DFT results

1. bare W(110), ordered monolayer of the phosphonic acid C12H27O3P (R-PO(OH)2 → RPO3* + H2, R = dodecyl): BEEF-vdW on rev-vdW-DF2 geometries (remark: this kind of calculation missed its lab check) packing density with the lowest energy per molecule (out of 3.54, 4.04 and 4.72) 4.04 molecules/nm²
2. gaseous CHF=CH, name: 2-fluorovinyl radical: ωB97M-V//ωB97X-D3(BJ) C 2p share of the extra electron's orbital in the relaxed anion 74 %, C 2s share of the extra electron's orbital in the relaxed anion 15 %, F 2p share of the extra electron's orbital in the relaxed anion 6 %, root-mean-square radius of the extra electron's orbital in the relaxed anion 1.4 Å
3. process TaHCl4(g) + e⁻ → TaHCl3(g) + Cl⁺(g) + 2e⁻: B2GP-PLYP-D3(BJ)//ωB97X-D3(BJ) (remark: not checked against measurements) thermochemical threshold energy at 0 K 16.94 eV
4. CH2CH* → C2H2* + H* on Ru(10-11): optB88-vdW//rev-vdW-DF2 (remark: the same calculation in rev-vdW-DF2 missed its lab check) activation barrier from the adsorbed reactant 0.11 eV
5. aqueous-phase Si–H scission of Si(OH)F2-H by HF, 3 additional explicit water molecules, 1 M etchant, associative pathway, not the lowest path found: ωB97M-V/C-PCM//B3LYP-D4 (remark: this method missed its lab check) Gibbs energy barrier at 25 °C (largest rise from the reactants or any minimum reached first) 74.4 kJ/mol
6. gas-phase dissociative ionization e⁻ + SiHMe3 → SiMe3 + H⁺ + 2 e⁻: CCSD(T)//ωB97X-D3(BJ) (remark: not checked against measurements) thermochemical threshold energy at 0 K 17.61 eV
7. p(2×2) asymmetric-dimer reconstruction of clean Si(100), Cl atom (bonded to Si of the surface) of reacted SiCl2 (split into ClSi (on Si) and Cl (on Si)), surface coverage 0.85 nm⁻²: r2SCAN ΔSCF on r2SCAN+rVV10 geometries (remark: its lab check passed, but had no case like this; other products may be lower) core-level Cl 2p3/2 binding energy (from the vacuum level of the adsorbate-free surface, calibrated to one measured line) 204.03 eV
8. P21/c Hf0.5Zr0.5O2 with 12.5% of the cations replaced by Y, charge-balanced by O vacancies at 3.12% site concentration, in-plane lattice fixed to the polar phase's (111) plane at +2% biaxial strain, most stable orientation of this phase, one Hf14Zr14Y4O62 special quasirandom structure: r2SCAN+rVV10 mean Bader charge of Y 2.24 e, mean Bader charge of Hf 2.71 e, mean Bader charge of Zr 2.67 e, mean Bader charge of O -1.36 e
9. the reaction Si2H6* → 2 SiH3* on Cu(111): rev-vdW-DF2 (remark: this method missed its lab check; an adsorbate has partly split; it probably has a faster way to split) activation barrier from the adsorbed reactant 0.07 eV
10. amorphous MoO3 with 4.1 OH/nm² (model of the native oxide on Mo), reaction O-H* + MoO2Cl2 → O-MoO2Cl* + HCl at a full inhibitor layer of 3-hexyne (bound by hexyne + H* → C6H11*; 2.7 per nm²), less one molecule per cell,, lateral cell area: 1.46 nm²: rev-vdW-DF2//r2SCAN+rVV10 (remark: not checked against measurements; one patch of a glass that a learned potential made) reaction energy (from the separated reactants to the separated products) 0.49 eV
11. 4H-silicon carbide, Va_Si defect, 4H polytype, charge -1, spin 3/2, on the hexagonal site of Si, about C3v symmetry, nucleus: Si with 4 C at 1.84 to 1.90 Å, 1.84 Å from the atom with the most spin, mean of 3 alike: HSE06 net spin on the atom (in its Voronoi cell) 0.008 electrons, net s spin on the atom (in its PAW sphere) -0.003 electrons, net p spin on the atom (in its PAW sphere) -0.006 electrons, net d spin on the atom (in its PAW sphere) 0.009 electrons
12. InAs (indium(III) arsenide), C_In defect, defect charge +1, carrier-phonon scattering not included: PBEsol (partly with r2SCAN force constants) + T-matrix and Boltzmann transport (remark: the same calculation in r2SCAN missed its lab check on dopants that give free carriers; the defect's scattering is probably a little low; from a small supercell, whose images affect the defect strongly; the host's gap nearly or wholly closes in this functional) lattice thermal conductivity at 300 K (1e17 defects/cm³) 20.8 W/(m K), lattice thermal conductivity at 300 K (1e18 defects/cm³) 20.6 W/(m K), lattice thermal conductivity at 300 K (1e19 defects/cm³) 18.9 W/(m K), lattice thermal conductivity at 300 K (1e20 defects/cm³) 12.9 W/(m K), lattice thermal conductivity at 300 K (1e21 defects/cm³) 6.08 W/(m K)